Calculated properties

Calculations on CrMnAl$_2$ [P4mm] with GGA-PBEsol yield a single-crystal elastic constant C13 of 123.1 GPa, a single-crystal elastic constant C33 of 214.3 GPa, a single-crystal elastic constant C44 of 179.0 GPa, a Poisson's ratio (Voigt–Reuss–Hill average) of 0.206, a longitudinal sound velocity v$_l$ (polycrystalline) of 7.918 km/s and a transverse elastic wave velocity in the polycrystal of 4.817 km/s. With rVV10, we obtain for Sr$_2$ZnO$_2$I$_2$ [I4/mmm] a single-crystal elastic constant C13 of 16.64 GPa, a single-crystal elastic constant C33 of 30.44 GPa, a single-crystal elastic constant C44 of 15.14 GPa and a Poisson's ratio (Voigt–Reuss–Hill average) of 0.248. With GGA-PBEsol, we obtain for Ag3Cu [R-3m] a single-crystal elastic constant C13 of 91.01 GPa, a single-crystal elastic constant C33 of 201.1 GPa, a single-crystal elastic constant C44 of 34.61 GPa, a Poisson's ratio (Voigt–Reuss–Hill average) of 0.366, a longitudinal sound velocity v$_l$ (polycrystalline) of 4.125 km/s and a transverse elastic wave velocity in the polycrystal of 1.897 km/s. With GGA-PBEsol, we obtain for AgSnCl$_3$ [R$\bar{3}$] a single-crystal elastic constant C13 of 25.93 GPa, a single-crystal elastic constant C33 of 29.11 GPa, a single-crystal elastic constant C44 of 4.99 GPa, a Poisson's ratio (Voigt–Reuss–Hill average) of 0.439, a longitudinal sound velocity v$_l$ (polycrystalline) of 2.895 km/s and a transverse elastic wave velocity in the polycrystal of 0.956 km/s. Calculations on Fe$_2$CrCSn [P4/mmm] with GGA-PBEsol yield a single-crystal elastic constant C13 of 113.4 GPa, a single-crystal elastic constant C33 of 485.4 GPa, a single-crystal elastic constant C44 of 99.04 GPa, a maximum local spin moment of 1.065 μB and a Poisson's ratio (Voigt–Reuss–Hill average) of 0.258. With GGA-PBEsol, we obtain for CsHSe [R3m] a single-crystal elastic constant C13 of 7.66 GPa, a single-crystal elastic constant C33 of 9.18 GPa, a single-crystal elastic constant C44 of 7.15 GPa, a Poisson's ratio (Voigt–Reuss–Hill average) of 0.356, a longitudinal sound velocity v$_l$ (polycrystalline) of 1.997 km/s and a transverse elastic wave velocity in the polycrystal of 0.945 km/s. With GGA-PBEsol, we obtain for Ir3Co4 [R-3m] a single-crystal elastic constant C13 of 138.1 GPa, a single-crystal elastic constant C33 of 511.6 GPa, a single-crystal elastic constant C44 of 131.3 GPa, a maximum local spin moment of 1.700 μB, a Poisson's ratio (Voigt–Reuss–Hill average) of 0.263 and a longitudinal sound velocity v$_l$ (polycrystalline) of 5.658 km/s. With GGA-PBEsol, we obtain for ordered Ga$_{0.875}$Al$_{0.125}$P$_{0.5}$As$_{0.5}$ [R3m] a single-crystal elastic constant C13 of 36.83 GPa, a single-crystal elastic constant C33 of 157.8 GPa, a single-crystal elastic constant C44 of 41.57 GPa, a Poisson's ratio (Voigt–Reuss–Hill average) of 0.246 and a Vickers hardness predicted by an empirical model of 7.111 GPa.